Simulation summary

MACE-MPA-0 (machine-learned potential) run on Hf2ScPt2Ag3 [Amm2] finished: arithmetic mean of the Voigt and Reuss shear moduli = 37.72 GPa, VRH-averaged elastic modulus E = 100.5 GPa, highest Gamma-point phonon wavenumber of the calculated cell = 181.1 1/cm, E_mix (ref. Sc3Pt2Ag3 and Hf3Pt2Ag3, both P-62m) = -2.546 meV atom⁻¹, Poisson's ratio (Voigt–Reuss–Hill average) = 0.332, isotropic aggregate VP = 3.538 km/s
PET-OMat-S (machine-learned potential) run on Zr3MnIn6 [Pm] finished: arithmetic mean of the Voigt and Reuss shear moduli = 42.75 GPa, VRH-averaged elastic modulus E = 109.5 GPa, highest Gamma-point phonon wavenumber of the calculated cell = 189.6 1/cm, E_mix (ref. Mn2In3 and Zr2In3, both P4/m) = 14.22 meV atom⁻¹, Poisson's ratio (Voigt–Reuss–Hill average) = 0.281, isotropic aggregate VP = 4.253 km/s